{"compound": "TlBaPtTaO₆", "space_group": "F-43m", "method": "r²SCAN", "ρ_calc [g/cm^3]": 10.30, "E_compound − E_competing phases [meV atom⁻¹]": 139, "cohesive energy Ec [eV atom⁻¹]": 5.48}